Computed values

| compound | space group | system | theory | remark | result |
|---|---|---|---|---|---|
| amorphous gallium-zinc oxide (1:5 Ga:Zn) | - | 10 O atoms (those within 4 Å of the defect) at an O vacancy holding one H (charge +1; as H on metal; the missing O was bonded to 4 Zn; nearest metals Zn at 1.7 Å, Zn at 2.1 Å, Zn at 2.7 Å, Zn at 2.7 Å and Ga at 3.2 Å) | r²SCAN | not checked against measurements; a learned potential made the glass; without the cell's charged background, about 0.2 eV higher per unit of positive charge | initial-state contribution to the mean oxygen 1s binding-energy shift from the same atoms in the absence of the defect 0.04 eV |
| gas-phase dissociative ionization e⁻ + Ti(NH2)2(NMe2) → Ti(NH2)2⁺ + NMe2 + 2 e⁻ | - | - | ωB97M-V//ωB97X-D3(BJ) | not checked against measurements; unsure, as CCSD(T) disagrees | thermodynamic threshold (T = 0 K) 9.86 eV |
| H-terminated Si(110) (apart from the reaction site) | - | band of the Sb-H stretch of SbH2 bonded to Si (2 modes per cell) at the reacting site after the step SbH3(g) → SbH2* + H* (at two bonded surface atoms (bare Si and bare Si)), computational cell 1.3 nm² in area | rev-vdW-DF2 | not checked against measurements; the product may have lower forms | out-of-plane IR intensity per cell 28 km/mol |
| the reaction cyclo[CCH(O)CH2CH2CHCHCH2CH2]* + O* → cyclo[CCH(O)CH2CH2CCHCH2CH2]* + OH* on Ir(111) | - | - | optB88-vdW//rev-vdW-DF2 | not checked against measurements | surface reaction energy ΔE, each adsorbate in its own cell -0.29 eV |
| free-standing 2H-WS2 monolayer with an adsorbed N atom | - | - | rev-vdW-DF2 | - | favored charge state with the Fermi energy at the gap centre 0.00 e |
| beta-Ga2O3 | No. 12 | interstitial Ga (Ga_i), charge +2, spin 1/2, about Cs symmetry, nucleus: O with 3 Ga at 1.84 to 1.94 Å, 4.53 Å from the atom with the most spin, mean of 2 alike | PBEsol on HSE06 geometries | this charge is never the stable one | a_iso(¹⁷O) -8.25 MHz; oxygen-17 anisotropic hyperfine constant b, defined by A∥ = a + 2b -0.28 MHz; electric quadrupole interaction constant eQV_zz/h of O-17 5.23 MHz; spin density integrated over the atom's Voronoi cell 0.003 electrons |
| beta-Si3N4 | - | Ir incorporated on the Si sublattice (Ir_Si), total magnetic moment 0 μB for q = +1 and 1 μB for q = 0 | DD-r²SCAN | such barriers missed their lab check, and real ones can be far lower | ΔE_b for hole capture, q = 0 (classical, from potential energy curves along the configuration coordinate) 0.64 eV; Marcus activation energy for hole capture by the defect in charge state 0 0.50 eV |
| amorphous carbon-doped silicon oxide (SiCOH) with a methyl/Si molar ratio of unity (represented by Si22C22O33H66) | - | reaction Si-CH3 + H2O → Si-OH + CH4 of one molecule with one Si-CH3 bond, attack at the Si of one SiO3C1 unit, 1.84 Å bond taken as typical, leaving C attached to 3 H and 1 Si at 109°, 112° and 112° to this bond | PBE0-D3(BJ) on r²SCAN+rVV10 geometries | not checked against measurements; the glass is a bond-switching model | pre-reactive complex energy relative to the separated reactants (free molecule and empty glass) -0.23 eV |
| amorphous In-Ga-Zn-O (In:Ga:Zn = 3:2:1) | - | In atom (bonded to 6 O at 2.06 to 2.41 Å) (the lower in coupling of 2 such), quenched sample no. 2, free of defects | r²SCAN | such values missed their lab check, which had only other elements; a learned potential made the glass | ¹¹⁵In quadrupolar coupling constant C_Q -217 MHz; EFG tensor asymmetry 0.66 |
| gaseous TaCl5(NHMe2) | - | name: pentachloro(dimethylamine)tantalum | ωB97X-D3(BJ) | - | minimum Ta–Cl distance between central atom and ligand 2.270 Å; center-to-ligand d_max(Ta–Cl) 2.340 Å; d(Ta–N) 2.361 Å; smallest Cl–Ta–Cl valence angle 89 °; maximum Cl-Ta-Cl angle 167 °; narrowest Cl–Ta–N angle 80 ° |
| AlMe3 adsorbed on Ge(100)-(2×1), with one OH and one H on each dimer, and every OH on the same side of the row | - | coverage 0.78 per nm², intact | r²SCAN+rVV10 | at best metastable, as a reacted form is lower in r2SCAN+rVV10 | Q_Bader(adsorbate), net 0.01 e; E_vac(after adsorption) − E_vac(before adsorption) 0.55 eV |
| a single Cu adatom on two layers of pseudomorphic Cu on Ru(0001) | - | - | transition-state theory on RPBE with r²SCAN+rVV10's prefactor | not checked against measurements; the added element's arrangement is assumed; only a scale, as the barrier is under 3 kT | hopping rate per path in the easiest direction at 25 °C 2.8e+11 s⁻¹; hopping rate per path in the easiest direction at 100 °C 4.3e+11 s⁻¹; hopping rate per path in the easiest direction at 250 °C 6.9e+11 s⁻¹; hopping rate per path in the easiest direction at 400 °C 9e+11 s⁻¹ |
| SiO2 with an amorphous structure | - | one HCl molecule, at one supercell's bottleneck, ringed by 9 Si and 9 O atoms and centred 2.05 Å from the nearest atom of the empty host, with a closest H–O contact of 1.70 Å | transition-state theory on r²SCAN+rVV10 | not checked against measurements; a learned potential made the glass; may hold only below about 10^5 Pa; uncertain by an order of magnitude or more; a real film may be far more permeable | log10 of that cell's dilute-gas permeability in mol/(m s Pa) at 25 °C -37.6 |
| tetragonal rutile SnO2 | - | Ag incorporated on the Sn sublattice (Ag_Sn), ground-state structure at each charge state q | DD-r²SCAN | the supercell may bias an open shell's anisotropy; not checked against measurements | change in formation energy per unit tensile biaxial strain in the (001) plane for charge state -1 with the Fermi level at the valence band maximum -56 meV/%; dE_f/dε (uniaxial stress ∥ [100], tensile ε > 0, q = -1, E_F = E_VBM) -11 meV/% |
| bare Mo(110) | - | reaction Ta(NtBu)(NMe2)3 → C10H26N4Ta* + H* (by C-H scission; Ta(NtBu)(NMe2)3 = (tert-butylimido)tris(dimethylamido)tantalum), 1.12 nm² cell | RPBE//r²SCAN+rVV10 | not checked against measurements | reaction energy with the products still adsorbed and the surface annealed, referenced to the separated reactants -0.44 eV |
| Si-terminated hexagonal MoSi2(10-11) with adsorbed CH3CH | - | - | RPBE//rev-vdW-DF2 | the same calculation in rev-vdW-DF2 missed its lab check | E_form using CH4 gas and H2 gas as references 1.55 eV |
| zircon-type HfSiO4 | - | B incorporated on the Si sublattice (B_Si), ground-state structure at each charge state q | HSE | not checked against measurements | relaxation volume of the defect with charge -1, electron chemical potential at the VBM -6.3 Å^3; ΔV_rel (q = -1, E_F = E_C) -10.3 Å^3; change in formation energy per unit tensile biaxial strain in the (001) plane for charge state -1 with the Fermi level at the valence band maximum 83 meV/%; dE_f/dε (uniaxial stress ∥ [100], tensile ε > 0, q = -1, E_F = E_VBM) 39 meV/% |
| adsorbate-free Cu (111) facet | - | surface Cu atom (bonded to 9 Cu, and to Al and Br of the adsorbate; 0.1 Å below the adsorbate-free surface's top heavy atom) beside intact adsorbed AlBr3, 1.14 nm⁻² coverage | RPBE ΔSCF on r²SCAN+rVV10 geometries | its lab check passed, but had no case like this | BE(Cu 2p3/2) relative to the Fermi edge with single-line experimental calibration 933.00 eV; ΔBE(Cu 2p3/2) vs. the substrate peak 0.19 eV |
| isolated O⁰–Ir⁰ atom pair | - | lowest electronic state found, classical scattering, repulsive part of the potential, vs. center-of-mass energy | scalar-relativistic CCSD(T) | not checked against measurements | diffusion cross-section Q⁽¹⁾ at E = 100 eV 2.76 Å²; diffusion cross-section Q⁽¹⁾ at E = 300 eV 1.75 Å²; diffusion cross-section Q⁽¹⁾ at E = 1000 eV 0.943 Å²; diffusion cross-section Q⁽¹⁾ at E = 3000 eV 0.460 Å² |
| F on O's site in amorphous InGaZnO4 (cooled at 270 K/ps) | - | at an O site originally bonded to Zn at 1.93 Å, In at 2.06 Å, In at 2.13 Å, Fermi level at the conduction band minimum, against ½F2 and ½O2 | DD-PBE0 | a learned potential made the glass; not checked against measurements; one site in one model | formation energy of the defect in the +1 charge state -1.15 eV; formation energy of the defect in the -1 charge state 0.26 eV |
| the gas-phase dissociation AlMe2(NH2)⁺ → AlMe2⁺ + NH2 | - | - | ωB97M-V//ωB97X-D3(BJ) | not checked against measurements | 0 K dissociation energy 1.80 eV |
| a single Au adatom on Ni(111) | - | - | RPBE | - | shortest interatomic distance to Ni at the equilibrium adsorption site (lowest in energy) 2.57 Å; h_ad at the global-minimum site (zero at the clean surface's outermost atom) 2.11 Å; Bader charge q in the most favorable site -0.27 e; adatom local spin magnetic moment, magnitude, by Hirshfeld analysis at the energetically most favorable site 0.06 μ_B; ΔE_hcp-fcc 0.027 eV |
| Cd:HfO2 in the non-polar Pbcn phase, with Cd on 3.12% of cation sites and compensating V_O on 1.56% of O sites | - | zero external stress, random alloy modelled by one Hf31CdO63 SQS | GGA-PBEsol | not checked against measurements | energy difference from the polar Pca2_1 phase, E − E(Pca2_1) 79.5 meV per formula unit |
| S substituting for Cu at the (101)[010] symmetric tilt grain boundary in θ-CuAl2 | - | 1.08 solute atoms per nm² | r²SCAN | not checked against measurements; a lower structure of the clean boundary exists | minimum E_seg with respect to an equivalent bulk CuAl2 site (negative if bound) -0.94 eV |
| CN on the Ru/Si-terminated CsCl-type RuSi(110) surface | - | - | r²SCAN+rVV10//rev-vdW-DF2 | the same calculation in rev-vdW-DF2 missed its lab check | formation energy referenced to gas-phase CH4, NH3 and H2 2.94 eV |
| N(CH3)2 ligand loss from Al(N(CH3)2)Br* to give AlBr* and N(CH3)2* on the Al-terminated (110) surface of Al3Ti | - | - | optB88-vdW//rev-vdW-DF2 | the same calculation in rev-vdW-DF2 missed its lab check | activation energy (E_a) relative to the adsorbed reactant state 0.99 eV |
| amorphous In-Ga-Zn-O (In:Ga:Zn = 4:1:1) | - | O atom (bonded to 2 In and 2 Ga; 2.84 Å from the defect) at an O vacancy holding one H (charge +1; as H on metal; the missing O was bonded to 2 In and 2 Ga; nearest metals Ga at 1.8 Å, Ga at 2.0 Å, In at 2.3 Å, In at 2.4 Å and Ga at 3.4 Å) | r²SCAN | not checked against measurements; a learned potential made the glass; without the cell's charged background, about 0.2 eV higher per unit of positive charge; with the core hole its sign may differ | initial-state O 1s core-level shift (CLS) from the mean O binding energy in the defect-free film 0.78 eV; O 1s BE shift (initial state only, same atom, defective minus pristine) 0.08 eV |
| NH2 adsorption complex on clean Rh(111) | - | coverage 1.01 × 10¹⁴ cm⁻², molecular state | RPBE | the same calculation in r2SCAN+rVV10 missed its lab check | adsorption energy (negative if bound) -2.42 eV |
| isolated Br⁰–Nb⁰ atom pair | - | lowest electronic state found, interaction energy divided by the bare nuclear Coulomb repulsion | scalar-relativistic r²SCAN | not checked against measurements | Coulomb screening function at an internuclear distance of 0.7 Å 0.0233; Coulomb screening function at an internuclear distance of 0.8 Å 0.0166; Coulomb screening function at an internuclear distance of 0.9 Å 0.0121; Coulomb screening function at an internuclear distance of 1 Å 0.00876; Coulomb screening function at an internuclear distance of 1.1 Å 0.00635; Coulomb screening function at an internuclear distance of 1.2 Å 0.00458 |
| isolated Co⁰–Sr⁰ atom pair | - | lowest electronic state found, head-on collision, vs. center-of-mass energy | scalar-relativistic PBE0 | not checked against measurements | apsis of the collision at 1000 eV 0.587 Å; apsis of the collision at 3000 eV 0.4074 Å |
| CH3NH* dissociation to CH2NH* + H* on the CoAl(110) surface exposing both Al and Co | - | - | rev-vdW-DF2 | not checked against measurements | surface reaction energy ΔE, each adsorbate in its own cell -0.64 eV |
| the aqueous cleavage of the Si-N bond of Si(CH3)3-NHSiH3 (a cluster model of SiCN) by water (helped by H3PO4) | - | 3 further explicit waters, etchant at 1 mol/L, direct path with no adduct | ωB97M-V/SMD//B3LYP-D4 | this method missed its lab check; the change with temperature is unreliable; ωB97M-V's Si-N barriers are far below those from measured etch rates | free energy of activation ΔG_act (80 °C, max. rise from reactants or any prior minimum) 58.6 kJ mol⁻¹; log10(k_Eyring/s⁻¹) per bond at 80 °C with 1 mol/L etchant 4.2; free energy of activation ΔG_act (160 °C, max. rise from reactants or any prior minimum) 74.1 kJ mol⁻¹; log10(k_Eyring/s⁻¹) per bond at 160 °C with 1 mol/L etchant 4.0 |